Computed values

formula, system, theory, remark, "EB(O 1s) − ⟨EB(O 1s, defect-free film)⟩ [eV]"
amorphous Ga-Zn mixed oxide with a molar Ga-to-Zn ratio of 2:1, "O atom (of a hydroxyl; neighbours Zn at 1.91 Å (which has 4 O), Zn at 1.95 Å (4 O), Zn at 2.07 Å (4 O); H at 1.017 Å; 1.02 Å from the defect) at interstitial H (charge +1; as a hydroxyl; nearest metals Zn at 2.2 Å, Zn at 2.4 Å, Zn at 2.5 Å, Ga at 2.7 Å and Zn at 2.9 Å)", HSE06 ΔSCF on r²SCAN geometries, "a learned potential made the glass; without the cell's charged background, about 0.2 eV higher per unit of positive charge", 1.23